Computed values

HSE06 hybrid DFT predicts that SrAsP (Pna2$_{1}$, #33) has a calculated band gap of 1.74 eV. r2SCAN+D3(BJ) gives Sn$_{2}$PSe$_{2}$ (R-3m, #166) (-1.6% uniaxial strain along [11-20]) a lattice parameter a of 3.863 Å, a unit cell dimension c of 28.26 Å, a density of 5.875 g/cm3, an average nearest-neighbor distance ⟨d$_{NN}$⟩ of 2.709 Å, a distance from tin to the closest atom in its first coordination shell of 2.701 Å and a distance from tin to the furthest atom in its first coordination sphere of 2.766 Å. r2SCAN+rVV10 predicts that TiZrS2Se2 (P-3m1) has an average volume per atom of 22.3 Å³/atom. GGA-PBEsol gives Sc$_{4}$Ga$_{3}$Ge (scandium gallium germanide) (Pmm2, #25) a density of electronic states g(E) within roughly 0.2 eV on either side of the Fermi level of 0.793 states/eV per atom. SevenNet-l3i5 (machine-learned potential) gives intermetallic Ni$_{3}$PdPt$_{4}$Ga$_{4}$ (Cm, #8) a wavenumber of the lowest-lying optical phonon at the Brillouin zone centre (negative if imaginary) of 25.03 cm^-1. DFT-LDA gives RbKAuP (P21/m) an average electron effective mass of 0.32 mₑ. r2SCAN meta-GGA predicts that neptunium (P4/nmm, #129) (+1% biaxial strain in the (001) plane) has a wavenumber of the lowest-lying optical phonon at the Brillouin zone centre (negative if imaginary) of 83.05 cm^-1. GGA-PBEsol predicts that Sr$_{3}$NiSb$_{2}$O$_{9}$ (P-3m1, #164) has a density of electronic states g(E) within roughly 0.4 eV on either side of the Fermi level of 0.282 states/eV per atom, a near-E$_{F}$ spin polarization of -53.54 % and a largest single-site spin moment (m$_{max}$) of 1.542 μ_B. vdW-DF-cx gives Sc$_{4}$GeAsTe$_{2}$ (P2/m, #10) a calculated band gap of 0.00 eV. TM gives O1-NiO2 (P-3m1) a calculated band gap of 1.19 eV. r2SCAN meta-GGA gives In$_{2}$ScAl$_{5}$N$_{8}$ (indium scandium aluminum nitride) (Cm, #8) a directionally averaged hole effective mass (harmonic mean) of 1.277 mₑ. r2SCAN meta-GGA predicts that zincblende magnesium telluride has a median ħω of optical transitions of 5.523 eV. rev-vdW-DF2 gives P$_{4}$SeO$_{7}$ (P-1, #2) an average volume per atom of 15.7 Å³/atom. PET-MAD-S 1.6+D3(BJ) (machine-learned potential) gives beta-indium(II) selenide (+2.25% shear strain between [11-20] and [1-100]) a total energy per atom referenced to zero strain of 1.035 meV per atom and a shearing stress (τ) of 0.504 GPa. PET-OMat-S (machine-learned potential) gives Fe5BiSe4 (Immm) (remark: not the ground state) an average volume per atom of 18.1 Å³/atom. PET-OMAD-S (machine-learned potential) gives intermetallic Ru$_{2}$NiCuAl$_{2}$ (P4mm, #99) an average volume per atom of 12.5 Å³/atom. r2SCAN meta-GGA predicts that SrYAuS$_{3}$ (strontium yttrium gold sulfide) (C2/m, #12) has a relative energy vs. the P21/m polymorph of 24.19 meV per atom. r2SCAN meta-GGA gives Ti4CN3 (Cmmm) (-0.8% uniaxial strain along [010]) an average volume per atom of 9.6 Å³/atom. HSEsol gives Ga$_{5}$H$_{9}$ (gallium hydride) (I4mm, #107) (at 0.5 GPa) a calculated band gap of 3.11 eV. r2SCAN+D3(BJ) predicts that Mg$_{2}$Al$_{2}$S$_{3}$Te$_{2}$ (P-3m1, #164) has a directionally averaged hole effective mass (harmonic mean) of 0.366 mₑ. r2SCAN meta-GGA predicts that Al$_{6}$NP$_{4}$As (P3m1, #156) (at 8 GPa) has an average volume per atom of 17.7 Å³/atom. r2SCAN meta-GGA gives MgZn$_{2}$O$_{3}$ (magnesium zinc oxide) (P3m1, #156) (+2.4% uniaxial strain along [11-20]) (remark: without LO-TO splitting) a maximum zone-center phonon frequency (no LO-TO splitting) of 625 cm^-1. MACE-MPA-0 (machine-learned potential) predicts that CeYCu4In2 (P4/mmm) (remark: without LO-TO splitting) has a maximum zone-center phonon frequency (no LO-TO splitting) of 163 cm^-1. GGA-PBEsol predicts that TiCo2As2 (P-3m1) has an average volume per atom of 14.3 Å³/atom.